formula, space group, system, method, remark, result, expt.
CB4Cl6O, R3m, at 1 GPa, HSE06+D3, without LO-TO splitting, ω_max(Γ) 2260 cm⁻¹, -
Ge₂Ga₂Te₅, P-3m1, +1% equibiaxial strain in (0001), DFT-HSE06, -, computed E_gap 0.00 eV, -
Y2Mn3NiSi4, P-4m2, -, MGGAC, -, average DOS within approximately ±0.2 eV of the Fermi level 0.440 states/eV per atom; spin polarization around the Fermi energy -7.29 %; max. atomic spin moment m_s 3.181 Bohr magnetons, -
Ir₄LaCaAs₄, P4/mmm, +4.5% equibiaxial strain in (001), PET-MAD-S 1.6 (machine-learned potential), -, total energy per atom referenced to zero strain 40.18 meV atom⁻¹; direction-averaged in-plane stress σ_ip (positive for tension) 6.582 GPa, -
C₄Si, R3m, +2.4% uniaxial strain parallel to [0001], GFN1-xTB (tight binding), -, electron effective mass 0.83 m_e, -
L12 FeNi₃, Pm-3m, +1.5% equibiaxial strain in (111), DFT-HSE06, -, average DOS within approximately ±0.2 eV of the Fermi level 0.166 states/eV per atom; spin polarization around the Fermi energy 59.86 %; max. atomic spin moment m_s 3.573 Bohr magnetons; total energy per atom referenced to zero strain 6.557 meV atom⁻¹; direction-averaged in-plane stress σ_ip (positive for tension) 5.926 GPa, "unstrained FeNi3 (Pm-3m): ordered moment = 3 μB (for Fe, ordered alloy, approximate value, neutron scattering)"
Pb₃Sn, Pmmn, in the GePb₃ lattice, DFT-HSE06, -, computed E_gap 0.00 eV, -
Be₇CdS₅Se₃, P3m1, -, DD-r²SCANH, -, computed E_gap 3.32 eV, -
ZnAgCuBr₄, P1, ordered P1 structure with 67% unlike-atom pairs, GFN1-xTB (tight binding), -, aggregate shear-wave velocity V_S 1.163 km/s; Θ_D (elastic) 126.5 K, -
SiCl₃, R-3, "+1.5% shear, axes [1-100] and [11-20]", HSE06+D3, "doubtful: the k-points may have missed a band edge, or a crossing of bands", computed minimum direct energy gap 6.591 eV, -
Sb3GaS4Te2, Cm, on the lattice of In3GaS4Te2, rMS-RPBEl, -, average DOS within approximately ±0.2 eV of the Fermi level 0.137 states/eV per atom, -
half-Heusler BiNiY, F-43m, +2% equibiaxial strain in (001), DFT-r2SCAN, -, D_calc 8.556 g/cm3; average nearest-neighbor distance 2.823 Å; shortest center-to-vertex distance in the Bi coordination polyhedron 2.823 Å; distance from bismuth to the furthest atom in its first coordination sphere 2.823 Å; ε_⊥ (normal to the (001) plane) -0.864 %, -
BaGe₂O₃, C2/c, P = 2 GPa, DFT-r2SCAN, -, unit-cell parameter a 5.234 Å; length of lattice vector c 7.901 Å; D_calc 5.064 g/cm3; average nearest-neighbor distance 2.004 Å; Ge-site bond length averaged over the 3 nearest neighbours 1.896 Å, -
Ag₃PSe₄, Pmn2₁, -1.5% equibiaxial strain in (001), DFT-r2SCAN, -, volume per atom 24.0 Å³ per atom, -
TiW3CN3, P3m1, -, RPA@r²SCAN, -, ΔE_f -0.36 eV per atom, -
Si₈H₁₉AlCl₂N₂, P2₁, -, r²SCAN+D3(BJ), -, harmonic average of the effective mass of holes over crystal directions 2.457 m_e, -